Task: estimate the r2SCAN+rVV10 result for a shorted capacitor of polar (Pca21) Hf0.5Zr0.5O2 (001) between W(110) electrodes (8 cation planes thick, ordered alloy, bcc W strained to fit the film, abrupt single-domain model, polarization counted from cubic fluorite, with Ta in place of the metal of the electrode's first plane at its top interface, polarized toward the top interface, at the interface that the polarization points toward) (remark: not checked against measurements).
Answer: film–electrode spacing, measured from the outermost cations to the first electrode plane 2.64 Å, out-of-plane buckling of the electrode's atomic layer adjacent to the film 0.43 Å, net Bader charge on the half of the electrode adjacent to the interface 1.72 e/nm², average Bader charge per O atom in the film's outermost O layer -1.33 e and height of the film's outermost O atom relative to its last cation plane 1.25 Å

Q: What does r2SCAN+rVV10 give for a short-circuited Mo(110)/wurtzite Al0.67Sc0.33N(0001)/Mo(110) capacitor (8 cation planes thick, ordered alloy with zigzag chains of the rarer cation, bcc Mo strained to fit the film, abrupt single-domain model, with 1/3 N removed for each outermost cation at its top interface, polarized toward the top interface, at the interface that the polarization points toward) (remark: not checked against measurements)?
A: The film–electrode spacing, measured from the outermost cations to the first electrode plane is 2.43 Å, the out-of-plane buckling of the electrode's atomic layer adjacent to the film is 0.41 Å, the net Bader charge on the half of the electrode adjacent to the interface is -3.66 e/nm², the average Bader charge per N atom in the film's outermost N layer is -2.21 e and the height of the film's outermost N atom relative to its last cation plane is -0.33 Å.

Task: estimate the r2SCAN+rVV10 result for a short-circuited W(110)/wurtzite Al0.67Sc0.33N(0001)/W(110) capacitor (8 cation planes thick, ordered alloy with zigzag chains of the rarer cation, bcc W strained to fit the film, abrupt single-domain model, with 1/3 N removed for each outermost cation at its top interface, polarized toward the top interface, at the interface that the polarization points toward) (remark: not checked against measurements).
Answer: film–electrode spacing, measured from the outermost cations to the first electrode plane 2.49 Å, out-of-plane buckling of the electrode's atomic layer adjacent to the film 0.36 Å, net Bader charge on the half of the electrode adjacent to the interface -4.59 e/nm², average Bader charge per N atom in the film's outermost N layer -2.21 e and height of the film's outermost N atom relative to its last cation plane -0.50 Å

Task: estimate the r2SCAN+rVV10 result for a shorted metal-ferroelectric-metal structure of Pca2_1 Hf0.5Zr0.5O2(111) with Ru(0001) as top and bottom electrodes (6 cation planes thick, ordered alloy, hcp Ru strained to fit the film, abrupt single-domain model, polarization counted from cubic fluorite, with Mo in place of the metal of the electrode's first plane at its top interface, polarized toward the top interface, at the interface that the polarization points away from) (remark: not checked against measurements).
Answer: film–electrode spacing, measured from the outermost cations to the first electrode plane 2.86 Å, out-of-plane buckling of the electrode's atomic layer adjacent to the film 0.15 Å, net Bader charge on the half of the electrode adjacent to the interface 1.27 e/nm², average Bader charge per O atom in the film's outermost O layer -1.25 e and height of the film's outermost O atom relative to its last cation plane 0.94 Å